With DFT-r2SCAN, we obtain for CaK₂Se₂ in P3̄m1 (-0.8% equibiaxial strain in (101̄0)) a strain-induced change in total energy of 0.534 meV per atom and a mean in-plane normal stress in the tension-positive convention of -0.297 GPa.
Calculations on Sc₂FeCo₃ in R3̄m (+1.6% equibiaxial strain in (0001)) with DFT-r2SCAN yield an electronic DOS in a window of about ±0.2 eV centered on the Fermi energy of 0.646 states/eV per atom, a spin polarisation in the vicinity of the Fermi level of -47.23 % and a maximum site-projected spin moment of 2.655 μ_B.
Calculations on chalcopyrite copper aluminum ditelluride (+3% biaxial strain in (001), no Poisson relaxation) with DFT-PBEsol yield an electron effective mass of 0.09 m₀.
With HSEsol, we obtain for A15 Ti3Ir in Pm-3n (-1% uniaxial strain along [001]) an electronic DOS in a window of about ±0.2 eV centered on the Fermi energy of 0.779 states/eV per atom, a strain-induced change in total energy of -0.743 meV per atom and a uniaxial normal stress (compression negative) of 1.203 GPa.